| compound | case | functional | remark | result |
|---|---|---|---|---|
| the reaction CO2* → CO* + O* on Si/Ti-terminated Ti5Si3(0001) | - | harmonic transition-state theory on rev-vdW-DF2 | this method missed its lab check on barriers; the program warned about an electronic state; an adsorbed atom has sunk below the surface; the saddle is mainly another motion than the bond's breaking | log10(k$_{rev}$/s⁻¹) at 300 °C, per site at unit coverages -18.6 |
| adsorbed HCOOH → adsorbed COOH + adsorbed H on Ru(10-15) bearing 2.4 Me-amd ligands per nm² | 1.69 nm² cell, Me-amd: N,N'-dimethylacetamidinate | harmonic transition-state theory on RPBE//rev-vdW-DF2 | no saddle, as the path falls straight to the products | log10(k$_{rev}$/s⁻¹) at 300 °C, per site at unit coverages 3.3 |
| surface reaction HCN(ads) → CN(ads) + H(ads) on IrAl(110) (Al/Ir termination, Al precoverage 15.6 nm⁻²) | 1.02 nm² cell | harmonic transition-state theory on optB88-vdW//rev-vdW-DF2 | the same calculation in rev-vdW-DF2 missed its lab check on clean surfaces' barriers; the surface itself rearranges | log10(k$_{rev}$/s⁻¹) at 300 °C, per site at unit coverages 2.4 |
| reaction Rh(MeCp)(chd)* → Rh(chd)* + (MeCp)* on Rh(100) | chd: 1,3-cyclohexadiene | harmonic transition-state theory on r2SCAN+rVV10//rev-vdW-DF2 | the same calculation in rev-vdW-DF2 missed its lab check on barriers; the path may rise further; only an estimate, as no saddle converged | log10(k$_{rev}$/s⁻¹) at 300 °C, per site at unit coverages -17.2; log10 of the reactive sticking coefficient at 300 °C 0.0 |
| dissociation of adsorbed N$_{2}$O into adsorbed N$_{2}$ and O on C$_{6}$H$_{6}$-precovered Mo(110) (1.7 C$_{6}$H$_{6}$ per nm²) | 1.75 nm² cell | harmonic transition-state theory on RPBE//rev-vdW-DF2 | - | log10(k$_{rev}$/s⁻¹) at 300 °C, per site at unit coverages -15.8; base-10 logarithm of the reaction probability per incident gas molecule at 300 °C, if not blocked by the layer 0.0 |
| elementary step SiH$_{3}$Cl* → SiH$_{3}$* + Cl* on the Si termination of Mo$_{3}$Si(110) at 5.9 nm⁻² I precoverage | 1.35 nm² cell | harmonic transition-state theory on r2SCAN+rVV10//rev-vdW-DF2 | the same calculation in rev-vdW-DF2 missed its lab check on clean surfaces' barriers; an adsorbed state may be short-lived | log10(k$_{rev}$/s⁻¹) at 300 °C, per site at unit coverages 9.5 |
| the reaction WCl6* → WCl5* + Cl* on Si-terminated tetragonal WSi2(112) precovered with 4.8 CH3 per nm² | 1.24 nm² cell | harmonic transition-state theory on rev-vdW-DF2 | this method missed its lab check on clean surfaces' barriers; an adsorbed state may be short-lived; the barrier may be too high, as the path starts above the reactants' lowest state; the layer rearranges into a higher form than its reference, and a lower one may exist | log10(k$_{rev}$/s⁻¹) at 300 °C, per site at unit coverages 8.6 |
| surface reaction SiH$_{2}$I$_{2}$* → SiHI$_{2}$* + H* over CoSi(100) (Co/Si termination) at an iPr-amd coverage of 1.3 per nm² | 1.56 nm² cell, iPr-amd: N,N'-diisopropylacetamidinate | harmonic transition-state theory on r2SCAN+rVV10//rev-vdW-DF2 | the same calculation in rev-vdW-DF2 missed its lab check on clean surfaces' barriers; a bond is so stretched that an adsorbate may be little more than its pieces; the slab's lower magnetic state isn't used | log10(k$_{rev}$/s⁻¹) at 300 °C, per site at unit coverages 5.5 |
| the reaction Al(CH3)3* → Al(CH3)2* + CH3* on Al-terminated RuAl(100) precovered with 3.1 (Cp) per nm² | 1.61 nm² cell | harmonic transition-state theory on r2SCAN+rVV10//rev-vdW-DF2 | the same calculation in rev-vdW-DF2 missed its lab check on clean surfaces' barriers; an adsorbed state may be short-lived; the barrier may be far too high, as the path may not begin at the reactant's lowest pose | log10(k$_{rev}$/s⁻¹) at 300 °C, per site at unit coverages -2.7 |
| reaction Co(EtCp)2* + O* → Co(cyclo[C(CHCH3)CHCHCHCH])(EtCp)* + OH* on Co(0001) | - | harmonic transition-state theory on RPBE//rev-vdW-DF2 | an adsorbate's ring lies on the surface, and has nearly left its metal; no saddle, and the path may rise further | log10(k$_{rev}$/s⁻¹) at 300 °C, per site at unit coverages 11.9 |
| surface step Al(CH$_{3}$)$_{2}$Cl* + Ti(CH$_{3}$)Cl$_{3}$* → Al(CH$_{3}$)$_{2}$Cl$_{2}$* + Ti(CH$_{3}$)Cl$_{2}$* on the aluminum-terminated (110) face of Al$_{3}$Ti | - | harmonic transition-state theory on optB88-vdW//rev-vdW-DF2 | the same calculation in rev-vdW-DF2 missed its lab check on barriers; further bonds break past the saddle | log10(k$_{rev}$/s⁻¹) at 300 °C, per site at unit coverages 6.8 |
| SiCl$_{3}$N(C(CH$_{3}$)(NCH$_{3}$))(CH$_{3}$)* → Me-amd* + SiCl$_{3}$* on the Co/Si-terminated CoSi$_{2}$(110) surface | Me-amd: N,N'-dimethylacetamidinate | harmonic transition-state theory on rev-vdW-DF2 | this method missed its lab check on barriers; the saddle is mainly another motion than the bond's breaking | log10(k$_{rev}$/s⁻¹) at 300 °C, per site at unit coverages -7.8; log10 of the reactive sticking coefficient at 300 °C -7.3 |
| reaction Ru(Me-amd)2(CO)2* → Ru(Me-amd)(CO)2* + Me-amd* on Ru/Si-terminated CsCl-type RuSi(110) | Me-amd: N,N'-dimethylacetamidinate | harmonic transition-state theory on RPBE//rev-vdW-DF2 | the path may rise further; only an estimate, as no saddle converged | log10(k$_{rev}$/s⁻¹) at 300 °C, per site at unit coverages -12.6; log10 of the reactive sticking coefficient at 300 °C -27.4 |
| reaction Ir(MeCp)(cod)* + O* → Ir(cyclo[C(CH2)CHCHCHCH])(cod)* + OH* on Ir(111) | cod: 1,5-cyclooctadiene | harmonic transition-state theory on optB88-vdW//rev-vdW-DF2 | the same calculation in rev-vdW-DF2 missed its lab check on barriers; an adsorbate's ring lies on the surface, and has nearly left its metal | log10(k$_{rev}$/s⁻¹) at 300 °C, per site at unit coverages -16.3 |
| the reaction SiH3Cl* → SiH3* + Cl* on Ni/Si-terminated NiSi(111) precovered with 0.6 iPr-dad per nm² | 1.54 nm² cell, iPr-dad: 1,4-diisopropyl-1,4-diazabutadiene | harmonic transition-state theory on r2SCAN+rVV10//rev-vdW-DF2 | the same calculation in rev-vdW-DF2 missed its lab check on clean surfaces' barriers; the saddle is mainly another motion than the bond's breaking; further bonds break past the saddle | log10(k$_{rev}$/s⁻¹) at 300 °C, per site at unit coverages -3.2; base-10 logarithm of the reaction probability per incident gas molecule at 300 °C, if not blocked by the layer -1.4 |
| SiH$_{3}$N(C(CH$_{3}$)(NCH(CH$_{3}$)$_{2}$))(CH(CH$_{3}$)$_{2}$)* → iPr-amd* + SiH$_{3}$* on Cu(111) | iPr-amd: N,N'-diisopropylacetamidinate | harmonic transition-state theory on optB88-vdW//rev-vdW-DF2 | the same calculation in rev-vdW-DF2 missed its lab check on barriers | log10(k$_{rev}$/s⁻¹) at 300 °C, per site at unit coverages 5.4; log10 of the reactive sticking coefficient at 300 °C -3.3 |